r2SCAN meta-GGA predicts that Ca on Hf's site next to F on O's site in monoclinic HfO2 (space group P21/c) has a lowest obtained energy ΔE_min at 3.57 Å defect spacing and charge -1, measured from the closest-pair configuration of 0.57 eV, a lowest obtained energy ΔE_min at 3.73 Å defect spacing and charge -1, measured from the closest-pair configuration of 0.65 eV, a lowest obtained energy ΔE_min at 3.92 Å defect spacing and charge -1, measured from the closest-pair configuration of 0.61 eV, a lowest obtained energy ΔE_min at 4.28 Å defect spacing and charge -1, measured from the closest-pair configuration of 0.64 eV, a lowest obtained energy ΔE_min at 4.52 Å defect spacing and charge -1, measured from the closest-pair configuration of 0.62 eV and a lowest obtained energy ΔE_min at 4.77 Å defect spacing and charge -1, measured from the closest-pair configuration of 0.58 eV.
r2SCAN meta-GGA gives C on N's site next to a vacancy of N in wurtzite GaN (space group P63mc) a lowest obtained energy ΔE_min at 4.5 Å defect spacing and charge +2, measured from the closest-pair configuration of 0.55 eV.